BaYFeO4 (Pnma) by r²SCAN+U → average frequency weighted by the Ba partial VDOS 105 cm⁻¹, average frequency weighted by the Y partial VDOS 197 cm⁻¹, average frequency weighted by the Fe partial VDOS 260 cm⁻¹, average frequency weighted by the O partial VDOS 376 cm⁻¹